Calculations on NbTaTi2 [No. 123] with r2SCAN meta-GGA yield a CIE L* of 73, a CIE a* of 8, a color parameter b* of -3 and a CIELAB chroma C* of 9. Calculations on Ba3InAlGe2 [Imm2] with r2SCAN meta-GGA yield an E_f of -0.62 eV atom⁻¹. With r2SCAN meta-GGA, we obtain for SnMg2ScC [No. 123] a principal EFG component Vzz at the Sc site of -11.2 ×10²¹ V/m², a η of the EFG at Sc of 0.00, a Sc quadrupolar coupling magnitude of 59.3 MHz, a highest-frequency Sc NQR line of 12.7 MHz, a principal EFG component Vzz at the Mg site of -3.91 ×10²¹ V/m² and a η of the EFG at Mg of 0.23. With r2SCAN meta-GGA, we obtain for VCdBiO5 [No. 33] a c-axis hole effective mass of 1.2 m_0, a hole effective mass along b of 3.6 m_0 and a mh* (∥ a) of 7.3 m_0.